{"compound": "cubic Co", "space_group": "Fm-3m", "system": "Sn impurity on the (111) surface, unreconstructed, with the B step (close-packed, with a triangular microfacet), on the vicinal (332) surface with terraces 11.3 Å wide, one Sn per 7.3 Å of step, with Sn attached to the step as an adatom", "method": "RPBE on rescaled PBEsol geometries", "local magnetic moment on Sn [Bohr magnetons]": 0.1}
{"compound": "O vacancy with added NH near the interface of SiO2 on the polar faces of 4H-SiC", "system": "0.7 Å into the amorphous SiO2 from interface 2, the C face, (000-1), of 4H-SiC against SiO2", "method": "HSE06", "remark": "one site in one model; not checked against measurements", "passivation reaction energy (negative if exothermic) exchanging atoms with N2 molecules and H2 molecules (Fermi level at mid-gap of 4H-SiC) [eV]": -1.43, "passivation reaction energy (negative if exothermic) from NH3, releasing H2 (Fermi level at mid-gap of 4H-SiC) [eV]": -0.32}
{"compound": "cation–anion codoped Pca2₁ ZrO2 (La on 6.25% of cation sites, Cl on 3.12% of anion sites)", "system": "stress-free, one quasi-random Zr30La2O62Cl2 cell", "method": "HSE06", "remark": "not checked against measurements", "average high-frequency dielectric constant ε_∞": 4.69}
{"compound": "4H-SiC", "space_group": "P63mc", "system": "Cl on C's site next to P on C's site, 4H polytype, charge -1, spin 1/2, on the hexagonal site of C and the quasi-cubic site of C, about C1 symmetry, nucleus: Cl with 2 Si at 2.13 to 2.38 Å, part of the defect, 2.38 Å from the atom with the most spin", "method": "DD-PBE0 on HSE06 geometries", "remark": "probably depends on the cell's size", "³⁵Cl quadrupole coupling constant [MHz]": -22.1, "Voronoi spin population of the atom [electrons]": 0.021}
{"compound": "reaction Ti(N(CH3)2)3(Cp)* + H* → Ti(N(CH3)2)3* + CpH* on Si-terminated TiSi(210) (axes b < c < a)", "method": "RPBE//rev-vdW-DF2", "remark": "this method puts whole depositions too far uphill", "energy of reaction with all species adsorbed separately [eV]": -0.10}
{"compound": "a-ZrO2", "system": "reaction Zr-O + HBr → Zr-Br + H-O of one molecule with one Zr-O bond, at one 2.38 Å bond picked as typical, with the attacked Zr bonded to 6 O, and the leaving O to 4 Zr at angles of 86°, 92° and 92° to the bond", "method": "PBE0-D3(BJ) on r²SCAN+rVV10 geometries", "remark": "a learned potential made the glass", "calculated supercell bandgap at the Γ point prior to insertion of the molecule [eV]": 5.95}
{"compound": "wurtzite GaN", "space_group": "P63mc", "system": "Mn-P pair (Mn_Ga–P_N), charge 0, spin 2, about C3v symmetry", "method": "PBEsol on HSE06 geometries", "combined contribution of all gallium atoms to the net spin magnetisation [electrons]": 0.16, "combined contribution of all manganese atoms to the net spin magnetisation [electrons]": 3.54, "combined contribution of all nitrogen atoms to the net spin magnetisation [electrons]": 0.38, "combined contribution of all phosphorus atoms to the net spin magnetisation [electrons]": -0.08}
{"compound": "clean α-Al2O3(0001)", "system": "surface O atom (bonded to 3 Al, and to Al of the adsorbate; 0.2 Å below the adsorbate-free surface's top heavy atom; one of 3 alike) beside intact adsorbed AlMeCl2, coverage 0.73 per nm²", "method": "PBEsol ΔSCF on r²SCAN+rVV10 geometries", "remark": "its lab check passed, but had no case like this", "O 1s core ionization energy (relative to the vacuum level of the surface with no adsorbate, calibrated using one experimental peak) [eV]": 536.55, "ΔE_B(O 1s) relative to the substrate line [eV]": 1.09}
{"compound": "amorphous In-Ga-Zn oxide (In:Ga:Zn = 4:1:1)", "system": "Ga atom (bonded to 4 O; 3.45 Å from the defect) at an O vacancy holding one H (charge -1; as H on metal; the missing O was bonded to 2 In, 1 Ga and 1 Zn; nearest metals Zn at 2.0 Å, In at 2.2 Å, In at 2.3 Å, Ga at 2.5 Å and Ga at 3.3 Å)", "method": "HSE06 on r²SCAN geometries", "remark": "such values missed their lab check; a learned potential made the glass; it may ionize in a larger cell; metals trap two of the electrons, and in HSE06 such forms are almost never as stable as charge +1", "gallium-71 quadrupolar coupling C_Q [MHz]": 14.4}
{"compound": "tmeda adsorbed on Si-terminated NiSi2(111) precovered with 5.2 Cl per nm²", "system": "1.15 nm² cell, tmeda: tetramethylethylenediamine", "method": "RPBE//rev-vdW-DF2", "remark": "the same calculation in rev-vdW-DF2 missed its lab check on clean surfaces", "E_ads (negative if bound) [eV]": 0.42, "ΔE_ads relative to the clean surface (positive = weaker adsorption) [eV]": 0.25}
{"compound": "gas-phase reaction Al(Me-amd)3 + H2O → Al(OH)(Me-amd)2 + HMe-amd", "system": "Me-amd: N,N'-dimethylacetamidinato", "method": "ωB97M-V//PBE0-D3(BJ)", "remark": "not checked against measurements", "Gibbs free energy of reaction at 298 K and 1 bar [kJ mol⁻¹]": -11, "Gibbs free energy of reaction at 500 K and 1 bar [kJ mol⁻¹]": -25, "Gibbs free energy of reaction at 700 K and 1 bar [kJ mol⁻¹]": -40}
{"compound": "clean anatase TiO2(101)", "system": "surface Ti atom (bonded to 5 O, and to Cl of the adsorbate; 0.8 Å below the adsorbate-free surface's top heavy atom; one of 2 alike) beside reacted SiCl4 (split into Cl3Si (on O and Ti) and Cl (on Ti)), coverage 0.86 per nm²", "method": "r²SCAN on r²SCAN+rVV10 geometries", "remark": "other products may be lower", "Ti Bader charge (ground state) [e]": 2.27, "Bader charge on Ti in the core-hole state, including the charge of the hole [e]": 2.07}
{"compound": "trigonal Ni2Al3", "space_group": "P-3m1", "system": "I at a vacancy trap on the Ni sublattice, I next to 4 Ni and 5 Al, one Al atom moved from its own site to a site of Ni, including the vacancy's formation, I taken from I2 gas, removed Ni referred to the pure element", "method": "RPBE on rescaled r²SCAN geometries", "remark": "not checked against measurements", "E_sol (no ZPE) [eV]": 5.07, "energy of dissolution (r2SCAN ZPVE included) [eV]": 5.09}
{"compound": "reaction SiH(NH2)2-SiH3 + HF in water that cleaves the Si-Si bond (cluster model of Si-rich nitride)", "system": "3 further explicit waters, etchant at 1 mol/L, associative path", "method": "PBE0-D3(BJ)/SMD//B3LYP-D4", "remark": "this method missed its lab check; probably overstates the barrier, as another protonated group would leave first", "Gibbs free energy barrier at 25 °C (largest rise from the reactants or any preceding minimum) [kJ mol⁻¹]": 58.0, "log10(k_Eyring/s⁻¹) per bond at 25 °C with 1 mol/L etchant": 2.6}
{"compound": "amorphous Ga-Zn oxide (Ga:Zn = 1:2)", "system": "O atom (bonded to 3 Zn; 3.15 Å from the defect) at interstitial H (charge -1; as H on metal; nearest metals Zn at 1.7 Å, Zn at 1.7 Å, Zn at 2.6 Å, Ga at 2.7 Å and Zn at 2.7 Å)", "method": "LAK on r²SCAN geometries", "remark": "such values missed their lab check; a learned potential made the glass; usually not the lowest form at this charge", "C_Q (e²qQ/h) of ¹⁷O [MHz]": 4.50}
{"compound": "N vacancy near the interface of Si3N4 deposited on the polar faces of Al0.25Ga0.75N", "system": "2.3 Å into the amorphous Si3N4 from interface 2, the N face, (000-1), of Al0.25Ga0.75N against Si3N4, total charge +2, reaction: H in the N vacancy → the vacancy + H on a nearby anion", "method": "HISS", "remark": "one path at one site in one model; not checked against measurements", "E_FS − E_IS [eV]": 2.37}